ZB GaAs, B-vacancy pair (B_{Ga}–v_{Ga}), charge -1, spin 1, about Cs symmetry, nucleus: As with 4 Ga at 2.45 to 2.48 Å, 7.9 Å from the atom with the most spin, mean of 2 alike; DD-PBE0 on HSE06 geometries; eQV_zz/h at the ⁷⁵As nucleus: 11.7 MHz; net spin within the atom's Voronoi cell: 0.042 electrons